formula & space group & system & method & remark & result & experiment \\
\hline
IrSb3 & Im-3 & - & PBE0@PBE & doubtful: the smearing may have much effect on the result & calculated VBM–CBM gap 1.13 eV & - \\
LaAlO₃ (lanthanum aluminate) & Imma, No. 74 & - & LDA & - & calculated smallest direct gap 3.802 eV & LaAlO3 (perovskite, R-3c): band gap 5.6 eV \\
Co₃Cu₃Al₂ & R-3m, No. 166 & - & PBE & - & electronic DOS in a window of about ±0.2 eV centered on the Fermi energy 0.883 states/eV per atom; spin polarisation near the Fermi level -61.35 %; maximum spin magnetic moment on a single atom 1.811 μB & - \\
pre-perovskite lead titanate & I4/m, No. 87 & (001) in-plane biaxial strain of +1.2% & PBEsol & - & ΔE vs. the undeformed cell 0.966 meV/atom; average of the two in-plane principal stresses (tension taken as positive) 0.983 GPa & - \\
In₂YAlN₄ & P3m1, No. 156 & (0001) in-plane biaxial strain of +2.25% & PET-OMAD-S (machine-learned potential) & - & average volume per atom 15.2 Å³ per atom & - \\
CuMnP & P4/nmm, No. 129 & +1.2% uniaxial deformation along [100] & WC & - & magnetization M 0.00 μB per atom & - \\
RuNi₃Si₄ & Pm, No. 6 & - & SevenNet-l3i5 (machine-learned potential) & - & min. optical phonon freq. at Γ (imag. as negative) 134.7 cm^-1 & - \\
ordered GaP₀.₅As₀.₂₅Sb₀.₂₅ & Pmm2, No. 25 & - & SevenNet-l3i5 (machine-learned potential) & - & average volume per atom 23.5 Å³ per atom & - \\